When AlGeP (space group R3m, no. 160) is calculated with Boltzmann equation in r2SCAN, the off-diagonal share of the lattice thermal conductivity at room temperature from r2SCAN Boltzmann transport is 0.16 %, the κ_ph anisotropy ratio (max/min, 300 K, r2SCAN-BTE) is 2.01, the minimum principal component of κ_ph(300 K) from the BTE at the r²SCAN level is 27.27 W m-1 K-1, the mean relative phonon linewidth at room temperature (BTE, r2SCAN) is 0.37 % and the avg. lattice thermal conductivity (LTC) at room temperature with the r2SCAN meta-GGA is 45.63 W m-1 K-1.
When Tl2MoF5 (space group C2/c, no. 15) is calculated with HSE06 with independent particles, the Abbe number from the HSE06 band structure is 27.1, the HSE06 high-frequency dielectric constant in the independent-particle approximation is 3.17 and the HSE06 absorption coefficient at 193 nm is 65.79 per μm.
We ran r²SCAN on ScFeAl (space group Amm2) (no spin) and found that its volume is 15.4 Å³ per atom.
We ran r2SCAN+U on ZnCrF5(10-2) (space group C2/c, no. 15) and found that its ionisation energy is 7.02 eV.
When LaAu (space group Pnma, no. 62) is calculated with r²SCAN, the net spin moment is 0.00 μB per atom.
We ran r²SCAN on the (103) surface of ThCu2Si2 (space group I4/mmm) and found that its surface energy γ is 1.29 J/m².
When cubic double perovskite Rb2NaBiF6 is calculated with HSE, the calculated band gap is 6.41 eV.
We ran r²SCAN on LaCoSiN (space group P4/nmm) and found that its net spin moment is 0.00 μB per atom.
We ran r2SCAN+rVV10 on CsScW2O8 (space group P-3m1, no. 164) and found that its volume is 19.4 Å³ per atom.
When Sc4CoZn3 (space group P4/mmm, no. 123) is calculated with r²SCAN, the maximum local magnetic moment is 1.43 μ_B, the net magnetization is 0.00 T, the absolute spin polarisation at the Fermi level is 0.00 % and the energy of the lowest non-ferromagnetic order relative to the ferromagnetic state is -5 meV per magnetic atom.
We ran r2SCAN with independent particles and HSE06's gap, at long wavelengths on Ba3Ga4O9 (space group P-1) (gap: HSE06, wavelength: 589, thickness: 500) and found that its n(0) (IPA) is 1.762 and its long-wavelength birefringence in the independent-particle approximation is 0.023.
When Ta5As4 (space group I4/m, no. 87) is calculated with r²SCAN, the B_0 is 137 GPa.
We ran r²SCAN on Pr2Cd5 (space group Ibam, no. 72) and found that its hyperbolic bandwidth is 0.00 eV, its chroma C* is 4, its lightness L* is 77, its red–green coordinate a* is 0.00, its b* color value (+ yellow, − blue) is -4 and its minimum plasma energy over polarizations is 2.50 eV.
When orthorhombic La2TiO5 is calculated with the Bethe-Salpeter equation for an X-ray absorption spectrum (on r2SCAN's bands) (remark: at one of O's 5 sites), the BSE absorption cross-section at the first O K-edge peak is 1.95 Mb.
When RbNiCrF6 (space group Imma, no. 74) is calculated with r2SCAN+U, the volume is 14.8 Å³ per atom.
We ran perturbation theory (r2SCAN) on Cu2ZnGeTeS3 (space group P1, no. 1) (temperature: 900, bands: hse06, carriers: electrons, doping: 19) and found that its ε_∞ used in AMSET is 9.7.